DFT results

Q: What does PBEsol + defect scattering theory give for AuAl2 (Fm-3m, no. 225) (remark: not checked against measurements; this defect holds the excess only below a site fraction of about 3e-09 at 400 °C; spin-orbit coupling would change it)?
A: The Δρ0/Δc for excess Au incorporated as interstitial Au, c in at.%, c → 0 is 6.00 uOhm cm.